Q: What does HSE06 hybrid DFT give for a neutral hydrogen vacancy defect (Vac_H) in a sheet of BrH3O (35-atom cell)?
A: The thickness between the outermost atoms is 1.526 Å, the average outward movement of the atoms coordinating the defect site is -0.530 Å and the displacement d_max of the most displaced host atom is 0.606 Å.

Q: What does r2SCAN meta-GGA give for a neutral sulfur vacancy defect (Vac_S) in a sheet of NiSTe (36-atom cell)?
A: The thickness between the outermost atoms is 2.706 Å, the average outward movement of the atoms coordinating the defect site is 0.192 Å and the displacement d_max of the most displaced host atom is 0.211 Å.